crystal & symmetry & method & electronic density of states near the Fermi level (within about 0.2 eV) [states/eV per atom] \\
\hline
intermetallic MgV$_2$Ga$_4$ & #139 & PBEsol+SOC & 0.525 \\